Task: estimate the Stillinger-Weber (force field) result for Hg6SSe2Te3 [Pmm2].
Answer: V/N 30.2 Å³ per atom

Task: estimate the LAK result for intermetallic Sr2Pt3AuGa4 [P-4m2] (+1% biaxial strain in the (001) plane).
Answer: calculated band-gap energy 0.00 eV